Simulation summary

When ordered Hf0.5Zr0.5Cl3 [P312, No. 149] (at 3 gigapascals) is calculated with PBE+D3(BJ), the relative volume variation is -8.968 %.

When LuNbO2Se2 [P-4m2, No. 115] (at 4 gigapascals) is calculated with LDA, the relative volume variation is -5.435 %.

We ran GGA-PBEsol on Ag2SeP [R-3m, No. 166] (at 2.5 gigapascals) and found that its relative volume variation is -2.335 %.

We ran r²SCAN on Bi5Sb3 [R3m, No. 160] (at 4.5 gigapascals) and found that its relative volume variation is -10.21 %.

We ran rev-vdW-DF2 on Ga2SbCl [P-6m2, No. 187] (at 0.5 gigapascals) and found that its relative volume variation is -3.371 %.

We ran r²SCAN on CaAl2HfO6 [R32] (at 10 GPa) and found that its relative volume variation is -4.388 %.

We ran PBE+D3(BJ) on AuInCl4 [C2/m] (at 1 GPa) (remark: doubtful) and found that its relative volume variation is -5.488 %.

We ran GGA-PBE on SiO2 [P6_322, No. 182] (at 6 gigapascals) and found that its relative volume variation is -12.57 %.

We ran GGA-PBEsol on BaAl2ZrO6 [R32, No. 155] (at 2 gigapascals) and found that its relative volume variation is -1.113 %.

When Ba2SrO3 [P-3m1] (at 3 GPa) is calculated with GGA-PBE, the relative volume variation is -3.726 %.

When NaPSeTe [P3m1] (at 4.5 GPa) is calculated with GGA-PBEsol, the relative volume variation is -11.38 %.

When Mg2PtPb [P63/mmc] (at 0.5 GPa) is calculated with GGA-PBEsol, the relative volume variation is -0.619 %.

When Be3AlPBi2 [P-6m2, No. 187] (at 4 gigapascals) is calculated with GGA-PBE, the relative volume variation is -5.833 %.

We ran GGA-PBEsol on KPb2PCl2 [P-6m2, No. 187] (at 2 gigapascals) and found that its relative volume variation is -5.022 %.

We ran GGA-PBEsol on LiNbNCl [P-6m2] (at 6 GPa) and found that its relative volume variation is -7.335 %.

We ran r²SCAN on rhombohedral boron subnitride B13N2 (at 8 gigapascals) and found that its relative volume variation is -2.990 %.

We ran GGA-PBEsol on Fe2PdNi [P3m1, No. 156] (at 15 gigapascals) and found that its relative volume variation is -11.42 %.

We ran GGA-PBEsol on Zn3S2Se [P3m1, No. 156] (at 6 gigapascals) and found that its relative volume variation is -6.730 %.

When LaYSc2O6 [R32, No. 155] (at 8 gigapascals) is calculated with GGA-PBE, the relative volume variation is -4.789 %.

We ran GGA-PBEsol on SrPbTi2S6 [P4/mmm] (at 3 GPa) and found that its relative volume variation is -3.244 %.

When HfSnO4 [P-4m2, No. 115] (at 10 gigapascals) is calculated with GGA-PBEsol, the relative volume variation is -4.860 %.

We ran r²SCAN on HfWN2 [P-6m2] (at 4 GPa) and found that its relative volume variation is -1.261 %.

We ran GGA-PBE on VNbC2 [P-6m2, No. 187] (at 10 gigapascals) and found that its relative volume variation is -3.454 %.

When Ba2SrZr2SnO9 [P3m1, No. 156] (at 12 gigapascals) is calculated with GGA-PBE, the relative volume variation is -6.744 %.

When ordered FeS0.5Se0.5 [P-6m2, No. 187] (at 2 gigapascals) is calculated with GGA-PBEsol, the relative volume variation is -1.075 %.

When SnZrS2 [R-3m, No. 166] (at 0.5 gigapascals) is calculated with GGA-PBEsol, the relative volume variation is -0.995 %.

We ran GGA-PBEsol on PbSi2C3 [P3m1, No. 156] (at 3 gigapascals) and found that its relative volume variation is -1.708 %.

When ordered Cd0.5Zn0.5S [P-4m2, No. 115] (at 1.5 gigapascals) is calculated with GGA-PBEsol, the relative volume variation is -2.045 %.

When CaGa2P2 [P6_3/mmc, No. 194] (at 2 gigapascals) is calculated with GGA-PBE, the relative volume variation is -2.922 %.

We ran r²SCAN on ordered Ta0.5Nb0.5Si [R-3m, No. 166] (at 4 gigapascals) and found that its relative volume variation is -2.341 %.

When LaYAl2O6 [P4/mmm, No. 123] (at 1.5 gigapascals) is calculated with r²SCAN, the relative volume variation is -0.675 %.

When HfN [P6_3/mmc, No. 194] (at 15 gigapascals) is calculated with GGA-PBEsol, the relative volume variation is -4.632 %.